Computed values

| Crystal | Symmetry | Case | Functional | Remark | Result |
|---|---|---|---|---|---|
| Ta<sub>3</sub>W<sub>4</sub> | I4/mmm | (001) face, 11.3 Å film | DFT-PBEsol | - | N(E) within ~0.2 eV of E<sub>F</sub> 1.065 states/eV per atom |
| LaScAgGa | - | (110)-oriented slab, about 13 Å thick, with Al for the outermost Ga | DFT-PBEsol | - | N(E) within ~0.2 eV of E<sub>F</sub> 0.966 states/eV per atom |
| Ca<sub>2</sub>YAg | P4mm | (110) face, 7.7 Å film | MGGAC | doubtful | N(E) within ~0.2 eV of E<sub>F</sub> 0.916 states/eV per atom |
| TaNb<sub>2</sub>Si<sub>6</sub> | C222 | (001) face, 6.6 Å film | WC | - | N(E) within ~0.2 eV of E<sub>F</sub> 0.852 states/eV per atom |
| Ti<sub>2</sub>AgCu<sub>3</sub> | P3m1 | (11-20) face, 5.4 Å film | DFT-PBEsol | - | N(E) within ~0.2 eV of E<sub>F</sub> 0.946 states/eV per atom |
| ZrPtGe | P63mc | (11-20) surface, 8.6 Å film | DFT-HSE06 | - | N(E) within ~0.2 eV of E<sub>F</sub> 0.300 states/eV per atom |
| La<sub>2</sub>ScZn | P4mm | (110) face, 7.5 Å film | r2SCAN+SOC | - | N(E) within ~0.2 eV of E<sub>F</sub> 1.158 states/eV per atom |
| Sc<sub>2</sub>C | P-3m1 | (11-20) face, 8.2 Å film | DFT-r2SCAN | - | N(E) within ~0.2 eV of E<sub>F</sub> 0.727 states/eV per atom |
| Y5Sn3 | I4/mcm | (101) surface, 8.1 Å film | DFT-PBEsol | - | N(E) within ~0.2 eV of E<sub>F</sub> 1.159 states/eV per atom |
| Sc3BC3 | P4/mmm | (110) surface, 11.7 Å film | DFT-r2SCAN | - | N(E) within ~0.2 eV of E<sub>F</sub> 0.179 states/eV per atom |
| TiNbRu<sub>2</sub> | P4/mmm | (110) face, 8.6 Å film | GAM | doubtful | N(E) within ~0.2 eV of E<sub>F</sub> 0.808 states/eV per atom |
| Ti<sub>8</sub>N<sub>3</sub>O<sub>2</sub> | C2/m | (110) face, 10.1 Å film | DFT (LDA) | - | N(E) within ~0.2 eV of E<sub>F</sub> 0.799 states/eV per atom |
| VMo | Fd-3m | (110) surface, 10.8 Å film | DFT-PBEsol | - | N(E) within ~0.2 eV of E<sub>F</sub> 0.961 states/eV per atom |
| Mg<sub>3</sub>In<sub>2</sub>Ga | - | (010)-oriented slab, about 14 Å thick ({110} on the underlying tetragonal axes), with Ge for the outermost Ga | DFT-PBEsol | doubtful | N(E) within ~0.2 eV of E<sub>F</sub> 0.389 states/eV per atom |
| BaPt<sub>3</sub> | R-3m | - | vdW-DF3-opt1 | - | N(E) within ~0.2 eV of E<sub>F</sub> 0.529 states/eV per atom |
| CuIn6Sb2 | P-62m | (10-10) surface, 13.6 Å film | DFT-PBEsol | - | N(E) within ~0.2 eV of E<sub>F</sub> 0.474 states/eV per atom |
| CaYRh<sub>4</sub>Sn<sub>2</sub> | P-6m2 | (11-20) face, 6.7 Å film | DFT-r2SCAN | - | N(E) within ~0.2 eV of E<sub>F</sub> 0.556 states/eV per atom |
| HfTaN | P4/nmm | (100) surface, 4.9 Å film | vdW-DF-cx | - | N(E) within ~0.2 eV of E<sub>F</sub> 0.731 states/eV per atom |
| RuPdAs | F-43m | - | DFT (LDA) | - | N(E) within ~0.2 eV of E<sub>F</sub> 0.463 states/eV per atom; Fermi velocity averaged over the Fermi surface 6.260 10⁵ m/s |
| IrRhZnSn | F-43m | - | HSEsol | - | N(E) within ~0.2 eV of E<sub>F</sub> 0.368 states/eV per atom; Fermi velocity averaged over the Fermi surface 4.942 10⁵ m/s |
| LaAuZnAs<sub>2</sub> | P3m1 | - | DFT-HSE06 | - | N(E) within ~0.2 eV of E<sub>F</sub> 0.021 states/eV per atom |
| CdSn<sub>3</sub>Se<sub>4</sub> | P4/mmm | - | DFT-PBEsol | - | N(E) within ~0.2 eV of E<sub>F</sub> 0.122 states/eV per atom; arithmetic mean of the Voigt and Reuss shear moduli 27.54 GPa; VRH-averaged elastic modulus E 71.26 GPa; elastic modulus C<sub>11</sub> 91.53 GPa; elastic modulus C<sub>12</sub> 56.95 GPa; elastic modulus C<sub>13</sub> 20.73 GPa |
| ScZnIn<sub>2</sub> | - | (001)-oriented slab, about 7 Å thick ({0001} on the underlying hexagonal axes), with Mg for the outermost In | WC | - | N(E) within ~0.2 eV of E<sub>F</sub> 0.756 states/eV per atom |
| VFe<sub>2</sub>Pt<sub>2</sub> | C2/m | (001) face, 8.5 Å film | DFT-r2SCAN | doubtful | N(E) within ~0.2 eV of E<sub>F</sub> 0.737 states/eV per atom; spin polarization P close to the Fermi level -43.13 %; highest spin magnetic moment among all atomic sites 3.104 Bohr magnetons |
| Ag<sub>4</sub>Al<sub>3</sub> | R3m | (11-20) face, 4.4 Å film | SCAN+rVV10 | doubtful | N(E) within ~0.2 eV of E<sub>F</sub> 0.444 states/eV per atom |
| MoPd<sub>3</sub> | R-3m | (10-10) face, 7.9 Å film | HISS | - | N(E) within ~0.2 eV of E<sub>F</sub> 0.584 states/eV per atom |
| A15 Cr | - | (001) face, 8.4 Å film | vdW-DF3-opt2 | - | N(E) within ~0.2 eV of E<sub>F</sub> 1.333 states/eV per atom |
| HfTiMoNi | F-43m | (110) surface, 4.4 Å film | DFT-HSE06 | - | N(E) within ~0.2 eV of E<sub>F</sub> 0.590 states/eV per atom |
| YIrSi | Pnma | (010) face, 6.3 Å film | DFT-r2SCAN | - | N(E) within ~0.2 eV of E<sub>F</sub> 0.534 states/eV per atom |
| Zr<sub>2</sub>Nb | - | (100)-oriented slab, about 8 Å thick, with Mo for the outermost Nb | DFT-r2SCAN | - | N(E) within ~0.2 eV of E<sub>F</sub> 1.091 states/eV per atom |
| AgBrCl | P2<sub>1</sub>/m | - | r2SCAN+D3(BJ) | - | N(E) within ~0.2 eV of E<sub>F</sub> 0.731 states/eV per atom |
| LaPtGe<sub>3</sub> | I4mm | (100) face, 6.7 Å film | DFT-PBEsol | - | N(E) within ~0.2 eV of E<sub>F</sub> 0.520 states/eV per atom |